Computed values

Q: What does r²SCAN+rVV10 give for the (1 0 0) surface of LaAuSe2 (lanthanum gold selenide) (Pbcm, orthorhombic) (terminated by a half-occupied layer of Au over Se, from the bulk band edges)?
A: The ionization potential is 5.45 eV.

Q: What does HSE06 hybrid DFT give for FeSO4(1 1 0) (Pnma, orthorhombic) (terminated by O over O, from the bulk band edges)?
A: The ionization potential is 7.39 eV.

Task: estimate the HSE06 hybrid DFT result for C12H8Br2FeN4(0 1 0) (Pnnm, orthorhombic) (terminated by N over H, from the bulk band edges).
Answer: ionization potential 6.43 eV

Q: What does r²SCAN+rVV10 give for the (001) surface of Cd5TeS4 (I-4m2) (ending in half a plane of Cd over S, Cd, S, Cd, S, Cd and S, from the bulk band edges)?
A: The ionization potential is 5.37 eV.

Task: estimate the r2SCAN meta-GGA result for KCaBe2(BO3)2F(0001) (P-31c, trigonal) (terminated by Be over BO3, from the bulk band edges).
Answer: ionization potential 7.01 eV

Task: estimate the r2SCAN meta-GGA result for the (1 0 0) surface of PbAl2O4 (lead aluminum oxide) (Ama2, orthorhombic) (terminated by PbO over AlO, from the bulk band edges).
Answer: ionization potential 6.60 eV

Task: estimate the r²SCAN+rVV10 result for the (101) surface of SrAu2SnS4 (I222) (ending in half a plane of Au over S, from the bulk band edges).
Answer: ionization potential 5.76 eV

Q: What does r2SCAN meta-GGA give for the (101) surface of SrGaH5 (Pnma) (ending in half a plane of H over 2 H, GaH, half a plane of H and Ga, from the bulk band edges)?
A: The ionization potential is 5.96 eV.

Task: estimate the HSE06 hybrid DFT result for Sb3AsTe6(1 0 -2) (P2_1/m, monoclinic) (terminated by Te over Te and Te, from the bulk band edges).
Answer: ionization potential 4.77 eV

Task: estimate the r2SCAN meta-GGA result for Ag2CdZn3Ga2S8(0 1 0) (P1, triclinic) (terminated by CdZnS2 over GaS, from the bulk band edges).
Answer: ionization potential 6.20 eV

Q: What does HSE06 hybrid DFT give for the (1 1 0) surface of BiNiO3 (bismuth nickel oxide) (P2_1/m, monoclinic) (terminated by O over Bi2O, from the bulk band edges)?
A: The ionization potential is 5.22 eV.

Q: What does HSE06 hybrid DFT give for BaSrTeSe(21-34) (R3m, rhombohedral) (terminated by BaSrTeSe over BaSrTeSe, from the bulk band edges)?
A: The ionization potential is 4.72 eV.